The reaction Mo(NMe2)4 → Mo(NMe2)3* + NMe2* (Mo(NMe2)4 = tetrakis(dimethylamido)molybdenum) on bare W(110) (1.13 nm² cell, gas at 10 Pa) was studied in transition-state theory on r²SCAN+rVV10 (remark: this method missed its lab check on sticking probabilities; a higher saddle may lie on the way; a lower, reacted state exists; other bonds change too; the adsorbed molecule has a nearly broken bond), where its log10 of the net rate per site in s⁻¹, ignoring competing reactions (150 °C) equals 4.2, its log10 of the net rate per site in s⁻¹, ignoring competing reactions (250 °C) equals 4.1, its log10 of the net rate per site in s⁻¹, ignoring competing reactions (350 °C) equals 4.1 and its log10 of the net rate per site in s⁻¹, ignoring competing reactions (450 °C) equals 4.1. The reaction O-H* + MoCl5 → O-MoCl4* + HCl at a full inhibitor layer of pivalic acid (bound by tBuCOOH + OH* → C5H9O2* + H2O; 3.6 per nm²) on amorphous Al2O3 with 7.2 OH per nm² (1.11 nm² cell, gas at 10 Pa) was studied in transition-state theory on r²SCAN+rVV10 (remark: not checked against measurements; from a constrained structure, not a true saddle; one patch of a glass that a learned potential made; the final products' energy is unknown; the slab has a lower form; with estimated vibrations), where its log10 of the net rate per site in s⁻¹, ignoring competing reactions (250 °C) equals -40.5, its log10 of the net rate per site in s⁻¹, ignoring competing reactions (400 °C) equals -32.1 and its log10 of the net rate per site in s⁻¹, ignoring competing reactions (550 °C) equals -26.6. The reaction Ru(tmm)(CO)3 → Ru(tmm)(CO)2* + CO* (Ru(tmm)(CO)3 = tricarbonyl(trimethylenemethane)ruthenium) at a full inhibitor layer of 1-hexyne (bound by BuCCH → C6H9* + ½ H2; 6.3 per nm²) on clean Ru(0001) surface (lateral cell area 1.57 nm², under 10 Pa of gas) was studied in transition-state theory on r²SCAN+rVV10 (remark: not checked against measurements; from a constrained structure, not a true saddle; the final products' energy is unknown; with estimated vibrations), where its log10 of the net rate per site in s⁻¹, ignoring competing reactions (150 °C) equals -92.0, its log10 of the net rate per site in s⁻¹, ignoring competing reactions (250 °C) equals -74.7 and its log10 of the net rate per site in s⁻¹, ignoring competing reactions (350 °C) equals -62.9. The reaction Hf(NMe2)4 → C8H23HfN4* + H* (by C-H scission, on the surface's metal atoms; Hf(NMe2)4 = tetrakis(dimethylamido)hafnium) at a full inhibitor layer of butanethiol (bound by BuSH → C4H9S* + ½ H2; 5.6 per nm²) on bare TiN(100) slab (lateral cell area 1.78 nm², under 10 Pa of gas) was studied in transition-state theory on optB88-vdW//r²SCAN+rVV10 (remark: not checked against measurements; from a constrained structure, not a true saddle; its electronic state is in doubt; the final products' energy is unknown; the inhibitors move aside, over an unknown barrier; the reference layer relaxed to a lower form; with estimated vibrations), where its log10 of the net rate per site in s⁻¹, ignoring competing reactions (150 °C) equals -64.9, its log10 of the net rate per site in s⁻¹, ignoring competing reactions (250 °C) equals -54.0 and its log10 of the net rate per site in s⁻¹, ignoring competing reactions (350 °C) equals -46.5. The reaction O-H* + MoOCl4 → O-MoOCl3* + HCl at a full inhibitor layer of acetic acid (bound by AcOH + OH* → C2H3O2* + H2O; 3.4 per nm²), less one molecule per cell, on amorphous SiO2 with 4.1 OH per nm² (1.45 nm² cell, gas at 10 Pa) was studied in transition-state theory on r²SCAN+rVV10 (remark: not checked against measurements; one patch of a glass that a learned potential made; the slab has a lower form; with estimated vibrations), where its log10 of the net rate per site in s⁻¹, ignoring competing reactions (250 °C) equals -2.0, its log10 of the net rate per site in s⁻¹, ignoring competing reactions (400 °C) equals -1.7 and its log10 of the net rate per site in s⁻¹, ignoring competing reactions (550 °C) equals -1.4. The reaction C3H7Cl2Si* + H* → C3H8 + Cl2Si* at a full inhibitor layer of trichloro(propyl)silane (bound by Si(nPr)Cl3 + H* → SiC3H7Cl2* + HCl; 2.6 per nm²) on amorphous Si₃N₄ with 4.3 NH₂ and 4.3 NH per 100 Å² of surface (1.16 nm² supercell) was studied in transition-state theory on optB88-vdW//r²SCAN+rVV10 (remark: r2SCAN+rVV10 missed its lab check on layers' densities and losses; its edge-sharing tetrahedra may be unusually reactive; one patch of a glass that a learned potential made; the loss may only thin the layer; the slab has a lower form; with estimated vibrations), where its log10 of the net rate per site in s⁻¹, ignoring competing reactions (150 °C) equals -25.2, its log10 of the net rate per site in s⁻¹, ignoring competing reactions (250 °C) equals -17.8, its log10 of the net rate per site in s⁻¹, ignoring competing reactions (350 °C) equals -12.8 and its log10 of the net rate per site in s⁻¹, ignoring competing reactions (450 °C) equals -9.2. The reaction [C4H9O3P]H* + HfCl4 → [C4H9O3P]HfCl3* + HCl at a full inhibitor layer of butylphosphonic acid (bound by BuPO3H2 + H* → PC4H10O3* + H2; 5.1 per nm²), less one molecule per cell, on Si(100)-(2×1), with one H on each dimer atom (1.18 nm² cell, gas at 10 Pa) was studied in transition-state theory on ωB97M-V//r²SCAN+rVV10 (remark: not checked against measurements; from a constrained structure, not a true saddle; the products lie above the transition state; with estimated vibrations), where its log10 of the net rate per site in s⁻¹, ignoring competing reactions (150 °C) equals -1.1, its log10 of the net rate per site in s⁻¹, ignoring competing reactions (250 °C) equals 0.9 and its log10 of the net rate per site in s⁻¹, ignoring competing reactions (350 °C) equals 0.8. Within transition-state theory on optB88-vdW//r²SCAN+rVV10, the reaction TaCl5 → TaCl2* + Cl* + Cl* + Cl* (in which further bonds part too) on clean Mo(110) surface (lateral cell area 1.12 nm², under 10 Pa of gas) (remark: r2SCAN+rVV10 missed its lab check on sticking probabilities; a higher saddle may lie on the way; an upper limit; no saddle was found; other bonds change too) is found to have a log10 of the net rate per site in s⁻¹, ignoring competing reactions (150 °C) of 4.1, a log10 of the net rate per site in s⁻¹, ignoring competing reactions (250 °C) of 4.1, a log10 of the net rate per site in s⁻¹, ignoring competing reactions (350 °C) of 4.0 and a log10 of the net rate per site in s⁻¹, ignoring competing reactions (450 °C) of 4.0. Within transition-state theory on ωB97M-V//r²SCAN+rVV10, the reaction HfCp2Cl2 → Hf(C5H5)2Cl* + Cl* (HfCp2Cl2 = dichlorobis(cyclopentadienyl)hafnium) on amorphous Ta2O5 with 4.7 OH per nm² (1.27 nm² cell, gas at 10 Pa) (remark: r2SCAN+rVV10 missed its lab check on sticking probabilities; one patch of a glass that a learned potential made; the product can fall back, so it assumes a further step that takes 1 s; the slab has a lower form) is found to have a log10 of the net rate per site in s⁻¹, ignoring competing reactions (150 °C) of -2.0, a log10 of the net rate per site in s⁻¹, ignoring competing reactions (250 °C) of -1.9, a log10 of the net rate per site in s⁻¹, ignoring competing reactions (350 °C) of -3.7 and a log10 of the net rate per site in s⁻¹, ignoring competing reactions (450 °C) of -5.2. The reaction RuCp2 → Ru(C5H5)* + C5H5* (RuCp2 = bis(cyclopentadienyl)ruthenium) on hydroxylated monoclinic ZrO2(-111), with 4.5 bridging OH per nm² (1.33 nm² cell, gas at 10 Pa) was studied in transition-state theory on optB88-vdW//r²SCAN+rVV10 (remark: r2SCAN+rVV10 missed its lab check on sticking probabilities; the product can fall back, so it assumes a further step that takes 1 s; the saddle may be that of another motion; with estimated vibrations), where its log10 of the net rate per site in s⁻¹, ignoring competing reactions (150 °C) equals -17.6, its log10 of the net rate per site in s⁻¹, ignoring competing reactions (250 °C) equals -16.7, its log10 of the net rate per site in s⁻¹, ignoring competing reactions (350 °C) equals -16.0 and its log10 of the net rate per site in s⁻¹, ignoring competing reactions (450 °C) equals -15.5. Within transition-state theory on rev-vdW-DF2//r²SCAN+rVV10, the reaction O-H* + EtI → O-C2H5* + HI (EtI = iodoethane) on amorphous HfO₂ surface with an OH density of 6.7 nm⁻² (lateral cell area 1.19 nm², under 10 Pa of gas) (remark: this method missed its lab check on sticking probabilities; one patch of a glass that a learned potential made; the saddle may be that of another motion) is found to have a log10 of the net rate per site in s⁻¹, ignoring competing reactions (150 °C) of -5.9, a log10 of the net rate per site in s⁻¹, ignoring competing reactions (250 °C) of -4.9, a log10 of the net rate per site in s⁻¹, ignoring competing reactions (350 °C) of -4.1 and a log10 of the net rate per site in s⁻¹, ignoring competing reactions (450 °C) of -3.5. Within transition-state theory on optB88-vdW//r²SCAN+rVV10, the reaction Ru(EtCp)2 → C14H17Ru* + H* (by C-H scission; Ru(EtCp)2 = bis(ethylcyclopentadienyl)ruthenium) at a full inhibitor layer of acetic acid (bound by AcOH → C2H3O2* + ½ H2; 6.8 per nm²) on clean Co(0001) surface (lateral cell area 1.47 nm², under 10 Pa of gas) (remark: not checked against measurements; an unconfirmed saddle; assumes that the H is carried off; the inhibitors move aside, over an unknown barrier; with estimated vibrations) is found to have a log10 of the net rate per site in s⁻¹, ignoring competing reactions (150 °C) of -16.0, a log10 of the net rate per site in s⁻¹, ignoring competing reactions (250 °C) of -13.2 and a log10 of the net rate per site in s⁻¹, ignoring competing reactions (350 °C) of -11.2. The reaction CoCp2 → Co(C5H5)* + C5H5* (CoCp2 = bis(cyclopentadienyl)cobalt) on bare Cu(111) (0.88 nm² cell, gas at 10 Pa) was studied in transition-state theory on optB88-vdW//r²SCAN+rVV10 (remark: r2SCAN+rVV10 missed its lab check on sticking probabilities; a higher saddle may lie on the way; an unconfirmed saddle; crowded by its periodic images; the product can fall back, so it assumes a further step that takes 1 s; with estimated vibrations), where its log10 of the net rate per site in s⁻¹, ignoring competing reactions (150 °C) equals -7.3, its log10 of the net rate per site in s⁻¹, ignoring competing reactions (250 °C) equals -5.8, its log10 of the net rate per site in s⁻¹, ignoring competing reactions (350 °C) equals -5.3 and its log10 of the net rate per site in s⁻¹, ignoring competing reactions (450 °C) equals -6.4. The reaction Mo(cht)(CO)3 → C10H7MoO3* + H* (by C-H scission; Mo(cht)(CO)3 = tricarbonyl(cycloheptatriene)molybdenum) on bare Pt(111) (1.07 nm² cell, gas at 10 Pa) was studied in transition-state theory on optB88-vdW//r²SCAN+rVV10 (remark: r2SCAN+rVV10 missed its lab check on sticking probabilities; a lower, reacted state exists; assumes that the H is carried off; crowded by its periodic images; its electronic state is in doubt; the adsorbed molecule has a nearly broken bond), where its log10 of the net rate per site in s⁻¹, ignoring competing reactions (150 °C) equals 0.4, its log10 of the net rate per site in s⁻¹, ignoring competing reactions (250 °C) equals 3.0, its log10 of the net rate per site in s⁻¹, ignoring competing reactions (350 °C) equals 4.0 and its log10 of the net rate per site in s⁻¹, ignoring competing reactions (450 °C) equals 4.1. The reaction O-H* + MoO2Cl2 → O-MoO2Cl* + HCl at a full inhibitor layer of acetylacetone (enol) (bound by Hacac + OH* → C5H7O2* + H2O; 2.0 per nm²), less one molecule per cell, on amorphous TiO₂ surface with an OH density of 4.1 nm⁻² (lateral cell area 1.46 nm², under 10 Pa of gas) was studied in transition-state theory on rev-vdW-DF2//r²SCAN+rVV10 (remark: not checked against measurements; from a constrained structure, not a true saddle; one patch of a glass that a learned potential made; with estimated vibrations), where its log10 of the net rate per site in s⁻¹, ignoring competing reactions (250 °C) equals 1.6, its log10 of the net rate per site in s⁻¹, ignoring competing reactions (400 °C) equals 1.1 and its log10 of the net rate per site in s⁻¹, ignoring competing reactions (550 °C) equals 0.8. Within transition-state theory on optB88-vdW//r²SCAN+rVV10, the reaction [C2H3O2]* + Ru(tmm)(CO)3 → [C2H3O2]Ru(tmm)(CO)2* + CO (Ru(tmm)(CO)3 = tricarbonyl(trimethylenemethane)ruthenium) at a full inhibitor layer of acetic acid (bound by AcOH + OH* → C2H3O2* + H2O; 3.4 per nm²), less one molecule per cell, on native oxide of tungsten, modeled as amorphous WO₃ with 4.1 OH per nm² (lateral cell area 1.46 nm², under 10 Pa of gas) (remark: not checked against measurements; an unconfirmed saddle; one patch of a glass that a learned potential made; with estimated vibrations) is found to have a log10 of the net rate per site in s⁻¹, ignoring competing reactions (150 °C) of -13.8, a log10 of the net rate per site in s⁻¹, ignoring competing reactions (250 °C) of -11.3 and a log10 of the net rate per site in s⁻¹, ignoring competing reactions (350 °C) of -9.5. Within transition-state theory on rev-vdW-DF2//r²SCAN+rVV10, the reaction HfCp(OMe)3 → Hf(C5H5)(OMe)2* + OMe* (HfCp(OMe)3 = (cyclopentadienyl)trimethoxohafnium) on native cobalt oxide, modelled as wurtzite CoO(0001) with 5.7 bridging OH/nm² (lateral cell area 1.40 nm², under 10 Pa of gas) (remark: this method missed its lab check on sticking probabilities; includes a rearrangement of the surface; other bonds change too; the product can fall back, so it assumes a further step that takes 1 s; the saddle may be that of another motion; this method nearly closes the oxide's gap; with estimated vibrations) is found to have a log10 of the net rate per site in s⁻¹, ignoring competing reactions (150 °C) of 0.0, a log10 of the net rate per site in s⁻¹, ignoring competing reactions (250 °C) of -2.3, a log10 of the net rate per site in s⁻¹, ignoring competing reactions (350 °C) of -5.0 and a log10 of the net rate per site in s⁻¹, ignoring competing reactions (450 °C) of -7.0. The reaction O-H* + HfCl4 → O-HfCl3* + HCl at a full inhibitor layer of butanethiol (bound by BuSH + OH* → C4H9S* + H2O; 5.2 per nm²) on amorphous InGaZnO4 with 6.9 OH per nm² (1.16 nm² cell, gas at 10 Pa) was studied in transition-state theory on r²SCAN+rVV10 (remark: not checked against measurements; a higher saddle may lie on the way; from a constrained structure, not a true saddle; one patch of a glass that a learned potential made; the slab has a lower form; the true top may be higher; with estimated vibrations), where its log10 of the net rate per site in s⁻¹, ignoring competing reactions (150 °C) equals -9.1, its log10 of the net rate per site in s⁻¹, ignoring competing reactions (250 °C) equals -7.7 and its log10 of the net rate per site in s⁻¹, ignoring competing reactions (350 °C) equals -6.8.